Calculated properties

At the GGA-PBEsol level, B2 NiMn in No. 221 shows a density of states within about 0.2 eV of the Fermi level of 0.780 states/eV per atom, a mean Fermi velocity of 3.284 10⁵ m/s, a spin polarisation near the Fermi level of -65.18 % and a largest spin moment on one atom of 3.419 μB. According to GGA-PBEsol, tetragonal Ta5Pd2 in No. 139 (under uniaxial strain of +1.2% in the [100] direction) has a density of states within about 0.2 eV of the Fermi level of 0.832 states/eV per atom, an energy relative to the unstrained cell of 1.257 meV/atom and a uniaxial stress, positive in tension of 1.747 GPa. According to GGA-PBEsol, tetragonal MnAl2B2 in No. 127 has a density of states within about 0.2 eV of the Fermi level of 0.553 states/eV per atom, a spin polarisation near the Fermi level of -27.13 %, a shear modulus (Hill average) of 131.1 GPa, a Young's modulus (Hill average) of 323.5 GPa, an elastic constant C11 of 430.1 GPa and an elastic constant C12 of 106.5 GPa. At the r²SCAN level, tetragonal Sc2FeAl4Sn2 in No. 139 shows a density of states within about 0.2 eV of the Fermi level of 0.287 states/eV per atom, a shear modulus (Hill average) of 48.87 GPa, a Young's modulus (Hill average) of 124.2 GPa, an elastic constant C11 of 183.2 GPa, an elastic constant C12 of 42.08 GPa and an elastic constant C13 of 44.78 GPa. According to SOGGA, rhombohedral HfTi3C3Si in No. 160 (under uniaxial strain of -0.5% in the [0001] direction) has a density of states within about 0.2 eV of the Fermi level of 0.281 states/eV per atom. At the DFT-LDA level, tetragonal UIrGa5 in No. 123 (under uniaxial strain of +1% in the [100] direction) shows a density of states within about 0.2 eV of the Fermi level of 0.627 states/eV per atom. According to r2SCAN-L, hexagonal Ru2B3 in No. 194 has a density of states within about 0.2 eV of the Fermi level of 0.209 states/eV per atom. At the r²SCAN level, cubic CaAlCl6 in No. 225 shows a density of states within about 0.2 eV of the Fermi level of 1.042 states/eV per atom.